Computed values

1. bare α-Al2O3(0001), ordered monolayer of the phosphonic acid C12H27O3P (R-PO(OH)2 → RPO3H* + H*, R = dodecyl, H* on a surface anion), 3.41 molecules per nm², 2 per cell: optB88-vdW on rev-vdW-DF2 geometries (remark: this kind of calculation missed its lab check; such changes were mostly too negative; protons moved, so the layer isn't quite the equation's product; includes a rearrangement of the surface) WF shift vs. uncoated substrate (flat-band vacuum-level step) -0.62 eV
2. clean Cu(111), ordered monolayer of the thiol C6H5F9S (R-SH → RS* + ½ H2, R = 1H,1H,2H,2H-perfluorohexyl), 2.6 molecules per nm², 1 per cell: rev-vdW-DF2 (remark: this kind of calculation missed its lab check; without the metal adatoms that real thiolates bind; such changes were mostly too negative) work function difference (coated minus uncoated) 0.23 eV
3. clean monoclinic WO3(001), ordered monolayer of the thiol C12H10S (R-SH → RS* + H*, R = biphenyl-4-yl, H* on a surface anion), 3.69 molecules per nm², 2 per cell: optB88-vdW on rev-vdW-DF2 geometries (remark: this kind of calculation missed its lab check; such changes were mostly too negative; protons moved, so the layer isn't quite the equation's product) WF shift vs. uncoated substrate (flat-band vacuum-level step) -1.99 eV
4. bare monoclinic ZrO2(-111), ordered monolayer of the phosphonic acid C8H19O3P (R-PO(OH)2 → RPO3H* + H*, R = octyl, H* on a surface anion), 2.25 molecules per nm², 1 per cell: BEEF-vdW on rev-vdW-DF2 geometries (remark: this kind of calculation missed its lab check; such changes were mostly too negative; protons moved, so the layer isn't quite the equation's product) WF shift vs. uncoated substrate (flat-band vacuum-level step) -0.99 eV
5. bare W(110), ordered monolayer of the carboxylic acid C9H18O2 (R-COOH → RCOO* + ½ H2, R = octyl), 4.04 molecules per nm², 2 per cell: rev-vdW-DF2 (remark: this kind of calculation missed its lab check; such changes were mostly too negative; a carboxylate has bent over, and binds through its carbon too) work function difference (coated minus uncoated) -1.55 eV
6. clean monoclinic HfO2(001), ordered monolayer of the thiol C11H24OS (R-SH → RS* + H*, R = 11-hydroxyundecyl, H* on a surface anion), 3.79 molecules per nm², 1 per cell: optB88-vdW on rev-vdW-DF2 geometries (remark: this kind of calculation missed its lab check; such changes were mostly too negative) WF shift vs. uncoated substrate (flat-band vacuum-level step) -0.98 eV
7. clean Co(0001), ordered monolayer of the phosphonic acid C11H25O4P (R-PO(OH)2 → RPO3H* + ½ H2, R = 11-hydroxyundecyl), 3.81 molecules per nm², 1 per cell: r²SCAN+rVV10 on rev-vdW-DF2 geometries (remark: this kind of calculation missed its lab check; such changes were mostly too negative) work function difference (coated minus uncoated) -1.79 eV
8. bare (111) surface of Cu2O, ordered monolayer of the sulfonic acid C6H6O3S (R-SO3H → RSO3* + H*, R = phenyl, H* on a surface anion), 3.23 molecules per nm², 1 per cell: BEEF-vdW on rev-vdW-DF2 geometries (remark: this kind of calculation missed its lab check; such changes were mostly too negative; a non-stoichiometric surface may be more stable; includes a rearrangement of the surface) WF shift vs. uncoated substrate (flat-band vacuum-level step) -0.87 eV